{"formula": "unsupported w-ZnO(11-20) film (P6_3mc, 10 cation layers)", "case": "double-sided H2O adsorption, 3 per side per 29 Å² cell", "xc": "LDA on r2SCAN+rVV10 geometries", "remark": "the same calculation in r2SCAN+rVV10 missed its lab check", "surface energy (mean of both faces, relative to the crystal and free H2O at 0 K) [J/m²]": -1.09, "integral adsorption energy per H2O, starting from the uncovered film (negative for exothermic uptake) [eV]": -1.400}
{"formula": "a free-standing (100) film of 6 cation layers cut from monoclinic (P21/c) Hf0.5Zr0.5O2", "case": "Hf and Zr in alternate planes, at -3% biaxial strain, bare", "xc": "HSE06 on r2SCAN+rVV10 geometries", "remark": "not checked against measurements", "surface energy (mean of both faces, relative to the equally strained crystal) [J/m²]": 1.80, "energy relative to the unstrained bulk monoclinic (P21/c) phase [meV per cation]": 564.3, "relative energy of the identically strained bulk counterpart (unstrained monoclinic P21/c bulk taken as zero) [meV per cation]": 80.4, "magnitude of the vacuum-level offset between the two faces [eV]": 0.00}
{"formula": "isolated slab with 8 metal-atom layers built from bulk ferroelectric Pca21 HfO2 in the (110) orientation", "case": "polar axis along c, 1 HCl adsorbed on each surface per 36 Å² cell", "xc": "r2SCAN on r2SCAN+rVV10 geometries", "remark": "not checked against measurements", "surface energy (mean of both faces, relative to the crystal and free HCl at 0 K) [J/m²]": 0.62, "energy above the monoclinic bulk (space group P21/c), with HCl referenced to the free molecule at 0 K [meV per cation]": 237.0, "parent-crystal ΔE vs. bulk monoclinic (P21/c) [meV per cation]": 61.7, "integral adsorption energy per HCl, starting from the uncovered film (negative for exothermic uptake) [eV]": -2.748}
{"formula": "cobalt disilicide", "sg": "No. 225", "case": "(221)-oriented surface, outer planes as cut: Si2/Co/Si2/Co at depths of 0.0/0.4/0.9/1.3 Å", "xc": "RPBE//rev-vdW-DF2", "remark": "not checked against measurements", "surface energy (at mid-range chemical potentials) [J/m²]": 1.56}
{"formula": "a free-standing (110) film of 8 cation layers cut from polar orthorhombic (Pca21) ZrO2", "case": "polar axis c, with 2 × (O replaced by 2 F) on each face per 37 Å² cell", "xc": "r2SCAN+rVV10", "remark": "not checked against measurements", "surface energy (mean of both faces, relative to the crystal and free HF and H2O at 0 K) [J/m²]": -0.39, "excess energy over the bulk monoclinic (P21/c) polymorph and free HF and H2O molecules at 0 K [meV per cation]": -77.4, "parent-crystal ΔE vs. bulk monoclinic (P21/c) [meV per cation]": 34.8, "E_sub per substitution of 2 F for one O on the pristine slab, using HF and producing H2O (negative when energetically favoured) [eV]": -2.635, "magnitude of the vacuum-level offset between the two faces [eV]": 0.00, "change in ionization potential relative to the bare film (from the bulk VBM, averaged over both surfaces) [eV]": 3.38}
{"formula": "ruthenium aluminide", "sg": "No. 221", "case": "(430)-oriented surface, unreconstructed, vicinal to (110), most stable step-edge termination (PBEsol, mid-range chemical potentials), lowest-coordinated atom 8-fold Al, excess of 0.5 Al atoms per period relative to bulk plus terraces", "xc": "r2SCAN+rVV10 on rescaled PBEsol geometries", "remark": "not checked against measurements", "surface energy (chemical potentials midway between the pure elements' limits) [J/m²]": 2.57}
{"formula": "scandium monosilicide", "sg": "No. 63", "case": "(021)-oriented surface, outer planes as cut: Sc/Sc/Si/Si at depths of 0.0/0.2/1.3/1.8 Å, axes: 4.0 × 9.9 × 3.7 Å", "xc": "rev-vdW-DF2", "remark": "not checked against measurements", "surface energy (at mid-range chemical potentials) [J/m²]": 2.04, "surface energy (Si-poor limit) [J/m²]": 1.68, "surface energy (Si-rich limit) [J/m²]": 2.40}
{"formula": "molybdenum", "sg": "No. 229", "case": "(321)-oriented surface", "xc": "optB88-vdW//rev-vdW-DF2", "remark": "not checked against measurements", "surface energy [J/m²]": 3.13, "expt.": "Mo (Im-3m): mean surface energy = 2.6 J/m²"}
{"formula": "free-standing α-Al2O3(11-20) thin film (corundum, R-3c, 6 cation layers)", "case": "indexed with a = 4.8 Å, b = 4.8 Å, c = 13.0 Å, coverage of 2 HF per 36 Å² on each surface", "xc": "r2SCAN+rVV10", "remark": "not checked against measurements", "surface energy (mean of both faces, relative to the crystal and free HF at 0 K) [J/m²]": 0.07, "energy relative to bulk corundum (α phase, R-3c) and isolated HF at 0 K [meV per cation]": 12.5, "integral adsorption energy per HF, starting from the uncovered film (negative for exothermic uptake) [eV]": -2.735}
{"formula": "6-cation-layer unsupported (110) slab of anatase TiO2 (space group I41/amd)", "case": "zero adsorbate coverage", "xc": "HSE06 on r2SCAN+rVV10 geometries", "remark": "not checked against measurements", "surface energy (mean of both faces) [J/m²]": 1.17, "magnitude of the vacuum-level offset between the two faces [eV]": 0.00}
{"formula": "iridium", "sg": "No. 225", "case": "(221)-oriented surface, vicinal to (111), no surface reconstruction", "xc": "PBEsol", "remark": "not checked against measurements", "surface energy [J/m²]": 3.05}
{"formula": "WSi2", "case": "(3 2 -1) surface, C11b structure, unreconstructed, vicinal to (110), second lowest-energy edge termination in PBEsol at midway chemical potentials, whose least coordinated atom is Si with 5 neighbours, with 1 more Si atom per period than the crystal and its terraces would have", "xc": "RPBE on rescaled PBEsol geometries", "remark": "not checked against measurements", "surface energy (chemical potentials midway between the pure elements' limits) [J/m²]": 2.22}
{"formula": "palladium silicide", "sg": "No. 189", "case": "(10-11)-oriented surface, outer planes as cut: Pd/Pd/Pd/Pd at depths of 0.0/0.5/0.8/1.1 Å", "xc": "r2SCAN+rVV10//rev-vdW-DF2", "remark": "not checked against measurements", "surface energy (at mid-range chemical potentials) [J/m²]": 2.39}
{"formula": "hafnium monosilicide", "sg": "No. 62", "case": "(111)-oriented surface, outer planes as cut: Hf/Si/Si/Hf at depths of 0.0/0.7/1.0/1.7 Å, axes: 6.9 × 3.8 × 5.2 Å", "xc": "RPBE//rev-vdW-DF2", "remark": "not checked against measurements", "surface energy [J/m²]": 2.01}
{"formula": "a free-standing (10-10) film of 6 cation layers cut from wurtzite (P63mc) AlN", "case": "2×1 cell, with 2 H2O taken up on each face per 31 Å² cell", "xc": "PBEsol on r2SCAN+rVV10 geometries", "remark": "the same calculation in r2SCAN+rVV10 missed its lab check", "surface energy (mean of both faces, relative to the crystal and free H2O at 0 K) [J/m²]": -0.87, "integral adsorption energy per H2O, starting from the uncovered film (negative for exothermic uptake) [eV]": -3.099}
{"formula": "IrSi", "sg": "Pnma", "case": "(001) surface, outer planes as cut: Ir/Ir/Si/Si at depths of 0.0/0.6/1.4/2.3 Å, axes: 5.6 × 3.3 × 6.3 Å", "xc": "RPBE//rev-vdW-DF2", "remark": "not checked against measurements", "surface energy (at mid-range chemical potentials) [J/m²]": 2.44}
{"formula": "molybdenum disilicide", "sg": "No. 139", "case": "(110)-oriented surface, axes: 3.2 × 3.2 × 7.9 Å", "xc": "rev-vdW-DF2", "remark": "not checked against measurements", "surface energy [J/m²]": 2.42}
{"formula": "dinickel silicide", "sg": "No. 62", "case": "(012)-oriented surface, outer planes as cut: Si/Si/Ni/Ni at depths of 0.0/0.1/0.4/0.5 Å, axes: 5.0 × 3.7 × 7.0 Å", "xc": "RPBE//rev-vdW-DF2", "remark": "not checked against measurements", "surface energy (at mid-range chemical potentials) [J/m²]": 1.71}
{"formula": "freestanding (110)-oriented cubic fluorite CeO2 (Fm-3m) film 12 cation layers thick", "case": "zero adsorbate coverage", "xc": "r2SCAN+rVV10", "remark": "not checked against measurements", "surface energy (mean of both faces) [J/m²]": 1.44, "energy relative to the bulk cubic (fluorite, Fm-3m) phase [meV per cation]": 311.1, "magnitude of the vacuum-level offset between the two faces [eV]": 0.00}